Task: estimate the r2SCAN+rVV10 result for the band of the antisymmetric Hf-Cl stretch of Cl bonded to Hf (mixed with the antisymmetric In-O stretch of OH bonded to three In; the lower in wavenumber of 2 such; one mode per cell) at the reacting site after the step O-H* + HfCl4 → O-HfCl3* + HCl on hydroxylated cubic bixbyite In2O3(111) at a bridging OH coverage of 3.4 per nm² (computational cell 1.8 nm² in area) (remark: the product may have lower forms; less sure, as it couples to atoms that were held).
Answer: share of the named motion in the band 60 %

Task: estimate the r2SCAN+rVV10 result for the band of the symmetric stretch of H bonded to Mo and Si (mixed with the antisymmetric stretch of H bonded to Mo and Si; 2 modes per cell) at the reacting site after the step SiH3(NiPr2) → SiH3* + NiPr2* on bare Mo(110) surface (computational cell 1.1 nm² in area) (remark: the product may have lower forms).
Answer: share of the named motion in the band 67 %